{"formula": "HfCl4 adsorbed on the clean Au(111) surface", "case": "molecularly adsorbed at 0.86 per nm²", "xc": "rev-vdW-DF2", "remark": "the real surface's reconstruction is left out", "shortest bond from adsorbate Hf to surface Au [angstrom]": 2.87}